DFT results

TiTaAl2 (I4/mmm); TPSS; (ρλ)_ab: 10.52 10⁻¹⁶ Ω m²; ρ_0 × λ (∥ c): 10.05 10⁻¹⁶ Ω m²
bcc Li, -4.5% equibiaxial strain in (001); optB88-vdW; (ρλ)_ab: 9.364 10⁻¹⁶ Ω m²; ρ_0 × λ (∥ c): 9.397 10⁻¹⁶ Ω m²; elastic strain energy: -0.072 meV atom⁻¹; average in-plane stress (tensile positive): 0.167 GPa
γ-TiAl (P4/mmm), at 4 GPa; r2SCAN; (ρλ)_ab: 8.306 10⁻¹⁶ Ω m²; ρ_0 × λ (∥ c): 10.44 10⁻¹⁶ Ω m²
β-La, (001)-plane biaxial strain: +2%, cell clamped out of plane; PBE; (ρλ)_ab: 8.380 10⁻¹⁶ Ω m²; ρ_0 × λ (∥ c): 8.409 10⁻¹⁶ Ω m²; average in-plane stress (tensile positive): 1.000 GPa
NbSiC2 (P3m1, #156); r2SCAN; (ρλ)_ab: 12.20 10⁻¹⁶ Ω m²; ρ_0 × λ (∥ c): 8.878 10⁻¹⁶ Ω m²; ν_VRH: 0.293; polycrystalline longitudinal sound velocity: 8.175 km/s; v_t (polycrystal): 4.423 km/s; elastic Debye temperature θ_D: 636.1 K
RuCuTi2 (P4/mmm), on the lattice of RuCuAl2; PBEsol; (ρλ)_ab: 9.847 10⁻¹⁶ Ω m²; ρ_0 × λ (∥ c): 7.323 10⁻¹⁶ Ω m²
D022 TaAl3 (I4/mmm); r2SCAN; (ρλ)_ab: 63.14 10⁻¹⁶ Ω m²; ρ_0 × λ (∥ c): 46.22 10⁻¹⁶ Ω m²; ν_VRH: 0.182; polycrystalline longitudinal sound velocity: 6.538 km/s; v_t (polycrystal): 4.077 km/s; elastic Debye temperature θ_D: 534.8 K
Rb (Im-3m), +2.4% biaxial strain in the (111) plane, other dimensions held; PBEsol; (ρλ)_ab: 25.64 10⁻¹⁶ Ω m²; ρ_0 × λ (∥ c): 25.79 10⁻¹⁶ Ω m²; elastic strain energy: 2.041 meV atom⁻¹; average in-plane stress (tensile positive): 0.153 GPa
Ti (Fm-3m), +0.8% biaxial strain in the (111) plane; r2SCAN; (ρλ)_ab: 5.998 10⁻¹⁶ Ω m²; ρ_0 × λ (∥ c): 6.134 10⁻¹⁶ Ω m²; elastic strain energy: 1.600 meV atom⁻¹; average in-plane stress (tensile positive): 1.760 GPa